Calculated properties

With a collision-limit estimate on ωB97M-V//PBE0-D3(BJ), we obtain for the gas-phase reaction Zn(dmamp)2 → Zn(dmamp) + dmamp (dmamp: 1-dimethylamino-2-methyl-2-propoxo) (remark: not checked against measurements) an upper bound on log10(k∞/s⁻¹) at 200 °C of -24.5, an upper bound on log10(k∞/s⁻¹) at 300 °C of -16.3 and an upper bound on log10(k∞/s⁻¹) at 400 °C of -10.6.

Calculations on the gas-phase reaction PH2(NiPr2) → PH2 + NiPr2 with a collision-limit estimate on PBE0-D3(BJ) (remark: not checked against measurements) yield an upper bound on log10(k∞/s⁻¹) at 200 °C of -9.3, an upper bound on log10(k∞/s⁻¹) at 300 °C of -4.3 and an upper bound on log10(k∞/s⁻¹) at 400 °C of -0.9.

With a collision-limit estimate on PBE0-D3(BJ), we obtain for the gas-phase reaction SnH3Br → SnH2Br + H (remark: not checked against measurements) an upper bound on log10(k∞/s⁻¹) at 200 °C of -15.5, an upper bound on log10(k∞/s⁻¹) at 300 °C of -9.8 and an upper bound on log10(k∞/s⁻¹) at 400 °C of -5.8.

Calculations on the gas-phase reaction [Ge(NH2)2]2 → 2 Ge(NH2)2 with a collision-limit estimate on CCSD(T)//PBE0-D3(BJ) (remark: not checked against measurements) yield an upper bound on log10(k∞/s⁻¹) at 200 °C of 10.5, an upper bound on log10(k∞/s⁻¹) at 300 °C of 12.0 and an upper bound on log10(k∞/s⁻¹) at 400 °C of 13.0.